Simulation summary

crystal & space group & system & method & remark & result \\
\hline
YPtPdIn & F-43m & (110) surface, 7.1 Å film & HSEsol & doubtful: it includes the strain energy of another functional's geometry & surface energy per unit area 1.2 J m-2 \\
InSnBi & F-43m & Tl substituting for In, 1 in 8 & HSE06 & doubtful: it includes the strain energy of another functional's geometry & substitutional energy -0.1 eV \\
α-lead(II) oxide & - & As-for-Pb substitution, 1 out of 16 & vdW-DF-cx & doubtful: it includes the strain energy of another functional's geometry & substitutional energy 1.4 eV \\
MnTe$_6$Ti$_2$ & #12 & atomically thin sheet, layer count 2 & rVV10 & - & E$_{vac}$ − E$_F$ 4.9 eV \\
NbPdTe$_2$ & #14 & atomically thin sheet, 1L & r2SCAN+D3(BJ) & - & electronic density of states near the Fermi level (within about 0.2 eV) 0.453 states/eV per atom \\
K$_2$Pt & #225 & (111) surface, 8.6 Å slab & evGW0@r2SCAN & - & calculated energy band gap 3.0 eV \\
CuHgO2 & C2/m & (010) surface, 4.5 Å film & PBEsol & - & net magnetic moment μ 0.1 Bohr magnetons per atom \\
FeGa$_3$Sc$_3$Sn$_2$ & #189 & neutral Ga-on-Sc antisite defect, relative to the pure elements, supercell of 27 atoms & PBEsol & - & E$_{form}$ 2.1 eV \\
In$_2$PtSc & #63 & Ag-for-In substitution, 1 out of 16 & HSE06 & - & substitutional energy 0.5 eV \\
MoFePt14 & P4/mmm & neutral Pt vacancy (site 4 of 5), 32-atom cell & r2SCAN & - & electronic density of states near the Fermi level (within about 0.4 eV) 0.950 states/eV per atom; near-E$_F$ spin polarization 2.01 %; total magnetization of the cell 9.44 Bohr magnetons; highest spin moment of any atom 3.590 Bohr magnetons \\
ordered In$_{0.5}$Al$_{0.5}$P$_{0.5}$Sb$_{0.5}$ & #1 & neutral In monovacancy (site 2 of 4), 32 atoms/cell & r2SCAN & - & average outward breathing displacement of the defect's nearest neighbours -0.057 Å; largest host-atom relaxation distance 0.415 Å \\
BiCuZn & #63 & atomically thin sheet, 1L & vdW-DF2 & doubtful: the k-mesh, or the interpolation on it, may be too coarse & cleavage energy 0.3 J m-2 \\
Cu$_2$Pt$_9$Ta & #123 & neutral Pt monovacancy (site 1 of 4), 24 atoms/cell & HSE06 & - & electronic density of states near the Fermi level (within about 0.4 eV) 0.658 states/eV per atom \\
ordered Mg$_{0.2}$Cd$_{0.8}$O & #87 & - & PBEsol & - & cell volume per atom 12 Å³/atom \\
ordered Pb$_2$CdS$_{1.5}$Se$_{1.5}$ & #12 & neutral H interstitial defect, 36 atoms/cell & HSE06 & - & calculated largest E$_g$ near the Fermi energy 0.452 eV; calculated energy gap between occupied and unoccupied states 0.000 eV \\
LaNNiSi & #129 & - & r2SCAN & - & lattice constant a 3.829 Å; cell parameter along the c axis 8.320 Å \\
L12 FePd$_3$ & - & Ta-for-Pd substitution, 1 out of 24 & MGGAC & doubtful: the average over energy may be far from the value at the Fermi level itself, and can even change the other way & electronic density of states near the Fermi level (within about 0.4 eV) 0.693 states/eV per atom; near-E$_F$ spin polarization -49.25 % \\
CuGaMg$_2$Se$_4$ & #121 & S-for-Se substitution, 1 out of 20 & r2SCAN & - & substitutional energy -0.3 eV \\
ordered AgSn$_{0.5}$Ge$_{0.5}$SiP$_3$ & #1 & - & PBEsol & - & electronic density of states near the Fermi level (within about 0.4 eV) 0.135 states/eV per atom; arithmetic mean of the Voigt and Reuss shear moduli 33.37 GPa; Young's modulus (Voigt–Reuss–Hill average) 88.14 GPa; ω$_{max}$(Γ) of the simulation cell 495.1 cm⁻¹; ΔE$_{mix}$ vs. Cm AgGeSiP$_3$ and Cm AgSnSiP$_3$ 3.466 meV atom⁻¹; Hill-averaged Poisson ratio 0.321 \\
Mn2Fe5Al & I4/mmm & (100) surface, 3.9 Å film & HSE06 & - & net magnetic moment μ 2.7 Bohr magnetons per atom \\
Ba$_4$IrO$_6$ & #167 & Cs-for-Ba substitution (8-fold site), 1 out of 16 & EV93 & - & total magnetization of the cell 4.996 Bohr magnetons; highest spin moment of any atom 0.796 Bohr magnetons \\
As$_2$IrLaRh & #129 & (100) surface, 6.5 Å slab & r2SCAN+D3(BJ)-ATM+SOC & - & calculated energy band gap 0.0 eV \\
Al$_5$Ti & #12 & (100) surface, 11.7 Å slab & HSE06 & - & E$_{vac}$ − E$_F$ 4.0 eV \\
V2MoO6 & P42/mnm & (101) surface, 8.1 Å film & PBEsol & - & conduction band minimum below the vacuum level 5.5 eV \\